Calculated properties

r2SCAN meta-GGA run on InPaI6 [C2/m] finished: electronic band gap at the r2SCAN level without SOC = 0.93 eV